Simulation summary

crystal & symmetry & system & functional & result \\
\hline
RbSnF$_{3}$ & Pnma & (102) facet & DFT-r2SCAN & surface energy 0.2 J/m² \\
Zr3Pd2CuPb3 & P3m1 & - & a learned potential, on a structure that the potential relaxed and DFT didn't & volume by a learned potential, on a structure that it relaxed and DFT didn't 21.17 Å³ per atom; formation energy by a learned potential, on a structure that it relaxed and DFT didn't -0.432 eV per atom; energy above rivals by a learned potential, on a structure that it relaxed and DFT didn't 60 meV per atom \\
MnNi$_{2}$Ge$_{3}$ & Pnma & - & r2SCAN, Reuss's bound at 300 K & Reuss bulk modulus at 300 K by r2SCAN 107.3 GPa \\
In$_{2}$SbSe$_{2}$ & C2/m & wavelength: 980, thickness: 1000, diameter: 20, bias: 1, gap: HSE06, bands: hse06 & a photodiode's simulation (drift-diffusion, with HSE06's gap and carriers and r2SCAN+rVV10's spectrum) & quantum efficiency at 980 nm 0.00 %; bandwidth-efficiency product 0.00 GHz \\
Ti$_{2}$NbRe & F$\bar{4}$3m & - & DFT-r2SCAN & largest atomic moment 1.13 μB; magnetisation 0.44 T; size of the spin polarisation at Fermi level 9 %; lead of parallel spins over the best other order 30.8 meV per magnetic atom \\
NaSn$_{2}$S$_{4}$ & Fd$\bar{3}$m & - & r2SCAN+rVV10 & plasma frequency along a 2.88 eV; plasma frequency along b 2.88 eV; plasma frequency along c 2.88 eV; highest plasma frequency of any direction 2.88 eV \\
PaAs & Fm-3m & - & DFT-r2SCAN & volume 24 Å³ per atom \\
Tl$_{2}$Sb$_{2}$O(PO$_{4}$)$_{2}$ & P2$_{1}$/c & - & DFT-PBEsol & calculated band gap 3.0 eV \\
CuAu-ordered AgInS$_{2}$ & - & temperature: 600, bands: hse06, carriers: holes, doping: 19 & AMSET without the carriers' screening of phonons (r2SCAN's bands fitted to HSE06's, with spin-orbit coupling) & Seebeck coefficient with 10¹⁹ holes per cm³ at 600 K by AMSET 456 μV/K; peak power factor with holes at 600 K by AMSET 10.7 μW/(cm K²); peak power factor with holes at 600 K by AMSET along the best axis 12.6 μW/(cm K²); ratio of the best axis's peak power factor with holes at 600 K by AMSET to the worst axis's at that doping 1.9; peak figure of merit with holes at 600 K for an assumed lattice 0.45 \\
PbSc$_{2}$O$_{4}$ & Pnma & - & r2SCANh & formation energy -3.0 eV per atom \\
ScO$_{2}$ & Immm & - & DFT-r2SCAN & formation energy -3.0 eV per atom \\
BeH$_{2}$ & P4$_{1}$2$_{1}$2 & (201) facet & DFT-r2SCAN & surface energy 0.5 J/m² \\
Pd$_{6}$PH$_{3}$ & Pmma & - & DFT-r2SCAN & volume 11 Å³ per atom \\
DyAuAl & Pnma & - & DFT-r2SCAN & phonon-limited resistivity at 300 K 44 μΩ cm \\
Ag2ZnSnS4 & Pc & temperature: 300 & r2SCAN+rVV10 & lattice thermal conductivity in its best direction at 300 K by the Boltzmann equation in r2SCAN 0.69 W/(m K); mean lattice thermal conductivity with one isotope of each element at 300 K by the Boltzmann equation in r2SCAN 0.65 W/(m K); share of the heat-carrying phonons' scattering that is by four-phonon collisions in r2SCAN with dispersion forces at 300 K 29 %; free path beyond which half of the heat is carried at 300 K by the Boltzmann equation in r2SCAN 13.1 nm; lattice thermal conductivity along a at 300 K by the Boltzmann equation in r2SCAN 0.63 W/(m K); lattice thermal conductivity along b at 300 K by the Boltzmann equation in r2SCAN 0.62 W/(m K) \\
MnAg$_{3}$ & P4/mmm & - & DFT-r2SCAN & volume 17 Å³ per atom \\